Calculated properties

Formula, Space group, Case, Method, Remark, Result
alpha-aluminium oxide, -, "Ru replacing Al (Ru_Al), charge -2, spin 1/2, about C1 symmetry, nucleus: O with 4 Al at 1.79 to 2.09 Å, 4.31 Å from the atom with the most spin", PBEsol on HSE06 geometries, this charge is never the stable one, "isotropic part of the ¹⁷O hyperfine tensor -12.7 MHz; axial component of the ¹⁷O hyperfine tensor, (A∥ − A_iso)/2 -0.49 MHz; ¹⁷O quadrupole coupling constant -2.11 MHz; net spin within the atom's Voronoi cell 0.005 electrons"
monoclinic hafnium dioxide, -, "defect pair of Lu replacing Hf and a Cu interstitial defect (Lu_Hf–Cuᵢ), charge +1, spin 1/2, about C1 symmetry, nucleus: O with 1 Cu at 1.92 Å and 3 Hf at 2.14 to 2.21 Å, 1.92 Å from the atom with the most spin", DFT-HSE06, -, "isotropic part of the ¹⁷O hyperfine tensor -40.5 MHz; axial component of the ¹⁷O hyperfine tensor, (A∥ − A_iso)/2 -16.3 MHz; ¹⁷O quadrupole coupling constant -3.19 MHz; η 0.89; net spin within the atom's Voronoi cell 0.090 electrons; PAW-sphere s spin population of the atom 0.005 electrons"
monoclinic ZrO2, P21/c, "Y on Zr's site next to Y on Zr's site, charge -1, spin 1/2, about C1 symmetry, nucleus: O with 2 Zr at 2.02 to 2.05 Å and 1 Y at 2.28 Å, 2.81 Å from the atom with the most spin", r²SCAN on HSE06 geometries, this charge is never the stable one; in a test radical the isotropic part was over 25% off the all-electron value, "isotropic part of the ¹⁷O hyperfine tensor -4.90 MHz; axial component of the ¹⁷O hyperfine tensor, (A∥ − A_iso)/2 -6.25 MHz"